| compound | space group | theory | result |
|---|---|---|---|
| Sc3OsAl3Si2 | P-62m | DFT (r2SCAN) | Os–Al nearest-neighbor distance 2.57 Å; Al–Si nearest-neighbor distance 2.58 Å; Sc–Os nearest-neighbor distance 2.80 Å |
| tetragonal Ag12AlSn3 intermetallic | #123 | DFT (r2SCAN) | n(Ag 4d) per atom summed over filled states 9.8; EF-referenced center of mass of the occupied Ag 4d partial DOS -5.08 eV; n(Al 3p) per atom summed over filled states 2.5; EF-referenced center of mass of the occupied Al 3p partial DOS -3.46 eV; n(Sn 5s) per atom summed over filled states 1.7; EF-referenced center of mass of the occupied Sn 5s partial DOS -7.44 eV |
| Ta4Pd3Se12 | C2/m | r2SCAN+rVV10 | bulk resistivity times mean free path along the axis where the product is largest 653 ×10⁻¹⁶ Ω m² |
| C9H10N2 | P21 | r2SCAN+rVV10 | n(C 2p) per atom summed over filled states 2.8; VBM-referenced center of mass of the occupied C 2p partial DOS -4.72 eV; n(H 1s) per atom summed over filled states 0.6; VBM-referenced center of mass of the occupied H 1s partial DOS -6.55 eV; n(N 2p) per atom summed over filled states 3.5; VBM-referenced center of mass of the occupied N 2p partial DOS -6.12 eV |
| NbVNiIr | Pmmm | DFT (r2SCAN) | n(Nb 4d) per atom summed over filled states 4.4; EF-referenced center of mass of the occupied Nb 4d partial DOS -2.87 eV; n(V 3d) per atom summed over filled states 3.9; EF-referenced center of mass of the occupied V 3d partial DOS -1.89 eV; n(Ni 3d) per atom summed over filled states 8.8; EF-referenced center of mass of the occupied Ni 3d partial DOS -2.18 eV |
| rhombohedral Hf2FeAl3 intermetallic | #166 | DFT (r2SCAN) | absolute value of the spin moment μS at the Hf site (SOC included) 0.17 Bohr magnetons; absolute value of the spin moment μS at the Fe site (SOC included) 2.46 Bohr magnetons; total spin magnetic moment with spin-orbit coupling 1.85 μB per formula unit |
| triclinic BaSrLaWO6 | #2 | r2SCAN+U | single-crystal elastic constant C11 189 GPa; single-crystal elastic constant C12 120 GPa; single-crystal elastic constant C13 93.1 GPa; single-crystal elastic constant C22 181 GPa; single-crystal elastic constant C23 81.5 GPa; single-crystal elastic constant C33 209 GPa |
| hexagonal scandium telluride Sc8Te | #189 | DFT (r2SCAN) | energy width ΔE of the hyperbolic window 0.03 eV; mean imaginary dielectric constant ε₂ due to interband transitions at wavelengths of 800 to 2500 nm 21 |
| tetragonal barium platinum gold antimonide Ba2Pt3AuSb4 | #115 | r2SCAN+rVV10 | free-carrier plasma frequency 4.00 eV; rms Fermi velocity ⟨v_F²⟩^(1/2) 5.27 ×10⁵ m/s; interconnect figure of merit ρλ 18.9 ×10⁻¹⁶ Ω m²; plasma frequency along the direction where it is lowest 2.49 eV; largest intraband plasma frequency 4.58 eV; best-axis ρλ 14.8 ×10⁻¹⁶ Ω m² |
| Ta3NbMn2 | P4/mmm | DFT (r2SCAN) | Mn quadrupolar coupling constant CQ (absolute value) 15.9 MHz; highest zero-field quadrupole resonance frequency of the Mn nuclei 4.76 MHz |
| tetragonal Mg2TiGa intermetallic | #123 | DFT (r2SCAN) | real part of the dielectric function at 633 nm 3.8; ε″(633 nm) 26 |
| LaYMg2 | P4/mmm | DFT (r2SCAN) | bulk resistivity times mean free path along the axis where the product is largest 25.9 ×10⁻¹⁶ Ω m² |